Computed values

With r2SCAN meta-GGA, we obtain for a HfSi₂Ta₃(110) slab in Fmm2, No. 42 (slab thickness = 4.4 Å) an E_surf of 2.37 J m-2.
With DFT (PBEsol), we obtain for AsAu₃Ba₆Sb₂ in Immm, No. 71 a speed of sound (shear waves, polycrystal) of 1.648 km s⁻¹ and a Debye temperature from elastic constants of 171.8 K.